Simulation summary

W/o-HfO$_2$/W stack in short circuit ((001)-oriented Pca2_1 film, (110)-oriented metal), 8 cation planes thick, bcc W strained to fit the film, abrupt single-domain model, polarization counted from cubic fluorite, with 1 O removed for each outermost cation at its top interface, polarized away from the top interface, planes counted from the interface that the polarization points away from by r2SCAN+rVV10 (remark: not checked against measurements) => mean cation Bader charge q$_{Bader}$ in cation plane 1 2.14 e, mean cation Bader charge q$_{Bader}$ in cation plane 2 2.65 e, mean cation Bader charge q$_{Bader}$ in cation plane 3 2.65 e, mean cation Bader charge q$_{Bader}$ in cation plane 4 2.65 e, mean cation Bader charge q$_{Bader}$ in cation plane 5 2.65 e, mean cation Bader charge q$_{Bader}$ in cation plane 6 2.66 e
a shorted capacitor of wurtzite Al0.86B0.14N (0001) between W-ended WN(0001) electrodes, 8 cation planes thick, ordered alloy with zigzag chains of the rarer cation, NiAs-type WN strained to fit the film, single domain, planes counted from the interface that the polarization points away from by r2SCAN+rVV10 (remark: not checked against measurements; the electrode is strained by up to 5.5%; an interface reacted) => mean cation Bader charge q$_{Bader}$ in cation plane 1 2.36 e, mean cation Bader charge q$_{Bader}$ in cation plane 2 2.36 e, mean cation Bader charge q$_{Bader}$ in cation plane 3 2.36 e, mean cation Bader charge q$_{Bader}$ in cation plane 4 2.36 e, mean cation Bader charge q$_{Bader}$ in cation plane 5 2.36 e, mean cation Bader charge q$_{Bader}$ in cation plane 6 2.36 e
a shorted capacitor of tetragonal (P4mm) PbTiO3 (001) on SrO-ended SrRuO3(001) and under Ag(001), 17 cation planes thick, ending in TiO2, cubic perovskite SrRuO3 and fcc Ag strained to fit the film, abrupt single-domain model, polarized away from the top interface, planes counted from the interface that the polarization points away from by r2SCAN+rVV10 (remark: not checked against measurements; the top electrode is strained by up to 5.0%) => mean cation Bader charge q$_{Bader}$ in cation plane 1 2.24 e, mean cation Bader charge q$_{Bader}$ in cation plane 2 1.44 e, mean cation Bader charge q$_{Bader}$ in cation plane 3 2.30 e, mean cation Bader charge q$_{Bader}$ in cation plane 4 1.43 e, mean cation Bader charge q$_{Bader}$ in cation plane 5 2.31 e, mean cation Bader charge q$_{Bader}$ in cation plane 6 1.43 e
shorted MIM capacitor with a wurtzite Al$_{0.67}$Sc$_{0.33}$N(0001) dielectric and W(110) electrodes, 8 cation planes thick, ordered alloy with zigzag chains of the rarer cation, bcc W strained to fit the film, abrupt single-domain model, with 2/3 N added for each outermost cation at its top interface, polarized away from the top interface, planes counted from the interface that the polarization points away from by r2SCAN+rVV10 (remark: not checked against measurements; an electrode reconstructed) => mean cation Bader charge q$_{Bader}$ in cation plane 1 2.23 e, mean cation Bader charge q$_{Bader}$ in cation plane 2 2.23 e, mean cation Bader charge q$_{Bader}$ in cation plane 3 2.23 e, mean cation Bader charge q$_{Bader}$ in cation plane 4 2.23 e, mean cation Bader charge q$_{Bader}$ in cation plane 5 2.23 e, mean cation Bader charge q$_{Bader}$ in cation plane 6 2.23 e
wurtzite ZnO(0001) sandwiched between short-circuited W-terminated WN(0001) electrodes, 8 cation planes thick, NiAs-type WN strained to fit the film, single domain, planes counted from the interface that the polarization points away from by r2SCAN+rVV10 (remark: not checked against measurements; an interface reacted) => mean cation Bader charge q$_{Bader}$ in cation plane 1 0.39 e, mean cation Bader charge q$_{Bader}$ in cation plane 2 1.25 e, mean cation Bader charge q$_{Bader}$ in cation plane 3 1.27 e, mean cation Bader charge q$_{Bader}$ in cation plane 4 1.26 e, mean cation Bader charge q$_{Bader}$ in cation plane 5 1.26 e, mean cation Bader charge q$_{Bader}$ in cation plane 6 1.25 e
Mo/o-ZrO$_2$/Mo stack in short circuit ((001)-oriented Pca2_1 film, (110)-oriented metal), 8 cation planes thick, bcc Mo strained to fit the film, abrupt single-domain model, polarization counted from cubic fluorite, with 1/2 O added for each outermost cation at its top interface, polarized away from the top interface, planes counted from the interface that the polarization points away from by r2SCAN+rVV10 (remark: not checked against measurements) => mean cation Bader charge q$_{Bader}$ in cation plane 1 2.59 e, mean cation Bader charge q$_{Bader}$ in cation plane 2 2.68 e, mean cation Bader charge q$_{Bader}$ in cation plane 3 2.68 e, mean cation Bader charge q$_{Bader}$ in cation plane 4 2.68 e, mean cation Bader charge q$_{Bader}$ in cation plane 5 2.68 e, mean cation Bader charge q$_{Bader}$ in cation plane 6 2.68 e
orthorhombic (Pca2_1) Hf$_{0.5}$Zr$_{0.5}$O$_2$(001) ferroelectric capacitor with Ti-terminated TiN(111) electrodes at zero bias, 8 cation planes thick, ordered alloy, rock-salt TiN strained to fit the film, single domain, polarization counted from cubic fluorite, with Si in place of all the outermost cations at its top interface, polarized toward the top interface, planes counted from the interface that the polarization points away from by r2SCAN+rVV10 (remark: not checked against measurements; an interface reacted) => mean cation Bader charge q$_{Bader}$ in cation plane 1 2.19 e, mean cation Bader charge q$_{Bader}$ in cation plane 2 2.67 e, mean cation Bader charge q$_{Bader}$ in cation plane 3 2.67 e, mean cation Bader charge q$_{Bader}$ in cation plane 4 2.67 e, mean cation Bader charge q$_{Bader}$ in cation plane 5 2.67 e, mean cation Bader charge q$_{Bader}$ in cation plane 6 2.67 e
a shorted capacitor of wurtzite Al0.67Sc0.33N (0001) between Pt(111) electrodes, 8 cation planes thick, ordered alloy with zigzag chains of the rarer cation, fcc Pt strained to fit the film, abrupt single-domain model, with 1 N removed and 1 O added for each outermost cation at its top interface, polarized away from the top interface, planes counted from the interface that the polarization points away from by r2SCAN+rVV10 (remark: not checked against measurements) => mean cation Bader charge q$_{Bader}$ in cation plane 1 2.29 e, mean cation Bader charge q$_{Bader}$ in cation plane 2 2.23 e, mean cation Bader charge q$_{Bader}$ in cation plane 3 2.22 e, mean cation Bader charge q$_{Bader}$ in cation plane 4 2.23 e, mean cation Bader charge q$_{Bader}$ in cation plane 5 2.23 e, mean cation Bader charge q$_{Bader}$ in cation plane 6 2.23 e
metal-ferroelectric-metal stack of (001)-oriented Pca2_1 HfO$_2$ and Si-terminated MoSi$_2$(001) at zero bias, 8 cation planes thick, tetragonal MoSi2 strained to fit the film, abrupt single-domain model, polarization counted from cubic fluorite, polarized from bottom to top, with one O moved from the film's outermost layer into the electrode at the top interface, one per 52 Å², neutral cell, planes counted from the interface that the polarization points away from by r2SCAN+rVV10 (remark: not checked against measurements) => mean cation Bader charge q$_{Bader}$ in cation plane 1 2.53 e, mean cation Bader charge q$_{Bader}$ in cation plane 2 2.66 e, mean cation Bader charge q$_{Bader}$ in cation plane 3 2.66 e, mean cation Bader charge q$_{Bader}$ in cation plane 4 2.66 e, mean cation Bader charge q$_{Bader}$ in cation plane 5 2.66 e, mean cation Bader charge q$_{Bader}$ in cation plane 6 2.66 e
polar o-phase (Pca21) Hf$_{0.5}$Zr$_{0.5}$O$_2$ (111) layer between two grounded Ir (111) contacts, 6 cation planes thick, ordered alloy, fcc Ir strained to fit the film, abrupt single-domain model, polarization counted from cubic fluorite, with 1/2 H added for each outermost cation at its top interface, polarized toward the top interface, planes counted from the interface that the polarization points away from by r2SCAN+rVV10 (remark: not checked against measurements) => mean cation Bader charge q$_{Bader}$ in cation plane 1 2.60 e, mean cation Bader charge q$_{Bader}$ in cation plane 2 2.67 e, mean cation Bader charge q$_{Bader}$ in cation plane 3 2.67 e, mean cation Bader charge q$_{Bader}$ in cation plane 4 2.68 e, mean cation Bader charge q$_{Bader}$ in cation plane 5 2.67 e, mean cation Bader charge q$_{Bader}$ in cation plane 6 2.57 e
NiSi$_2$/AlN/NiSi$_2$ stack in short circuit ((0001)-oriented wurtzite film, Ni-terminated (001) electrodes), 8 cation planes thick, fluorite-type NiSi2 strained to fit the film, abrupt single-domain model, polarized from bottom to top, with one N vacancy in the outermost layer at the bottom interface, one per 75 Å², neutral cell, planes counted from the interface that the polarization points away from by r2SCAN+rVV10 (remark: not checked against measurements; an electrode reconstructed) => mean cation Bader charge q$_{Bader}$ in cation plane 1 2.33 e, mean cation Bader charge q$_{Bader}$ in cation plane 2 2.39 e, mean cation Bader charge q$_{Bader}$ in cation plane 3 2.40 e, mean cation Bader charge q$_{Bader}$ in cation plane 4 2.39 e, mean cation Bader charge q$_{Bader}$ in cation plane 5 2.40 e, mean cation Bader charge q$_{Bader}$ in cation plane 6 2.40 e
a shorted capacitor of polar (Pca21) HfO2 (001) between Ir(110) electrodes, 8 cation planes thick, fcc Ir strained to fit the film, abrupt single-domain model, polarization counted from cubic fluorite, polarized from bottom to top, with one O moved from the film's outermost layer into the electrode at the top interface, one per 79 Å², neutral cell, planes counted from the interface that the polarization points away from by r2SCAN+rVV10 (remark: not checked against measurements; an electrode reconstructed; the defect may be spread over several sites) => mean cation Bader charge q$_{Bader}$ in cation plane 1 2.58 e, mean cation Bader charge q$_{Bader}$ in cation plane 2 2.65 e, mean cation Bader charge q$_{Bader}$ in cation plane 3 2.65 e, mean cation Bader charge q$_{Bader}$ in cation plane 4 2.66 e, mean cation Bader charge q$_{Bader}$ in cation plane 5 2.66 e, mean cation Bader charge q$_{Bader}$ in cation plane 6 2.66 e